Task: estimate the DFT (PBEsol) result for a (11-20) film of Pt2Ag (about 12 Å thick ({110} on the underlying cubic axes), with Cu for the outermost Ag).
Answer: WF 5.13 eV

Q: What does DFT (r2SCAN) give for Au₄Cd₄Ba₃ (Immm, orthorhombic)?
A: The volume is 27.3 Å³ per atom.

Task: estimate the r²SCAN+SOC result for the InCu₃Au₂(101̄0) surface (P6̄2m, hexagonal) (film 17.0 angstroms in thickness) (remark: doubtful: it includes the strain energy of another functional's geometry).
Answer: surface energy per unit area 0.97 J/m2

Task: estimate the DFT (r2SCAN) result for a neutral As-on-P antisite (As_P) (site 3 of 4) in Al₇GaP₄As₄ (P1, triclinic) (32-site supercell, all Δμ = 0 relative to the elemental phases).
Answer: defect formation energy 0.23 eV

Q: What does DFT (PBEsol) give for AuAgY₂Ba₂Te₆ (Amm2, orthorhombic)?
A: The onset of the high-absorption region (α ≥ 10/μm) is 2.075 eV, the reflectivity at 589 nm is 37.50 %, the 589 nm refractive index is 4.097, the k (589 nm) is 0.491, the 193 nm refractive index is 1.478 and the k (193 nm) is 1.940.

Q: What does BEEF-vdW give for the InMg₂NaSe₄(100) surface (I4̄2m, tetragonal) (film 15.6 angstroms in thickness)?
A: The calculated direct gap E_g,dir is 1.218 eV.

Task: estimate the rVV10 result for an ultrathin sheet of Tl₂SrO₂ (R3̄m, rhombohedral) (1L).
Answer: heat of formation -1.58 eV/atom

Task: estimate the DFT (PBEsol) result for Si at the In position (Si_In) (site 4 of 4) in In₄ScN₅ (Cm, monoclinic) (1 out of 12).
Answer: energy of substitution -2.36 eV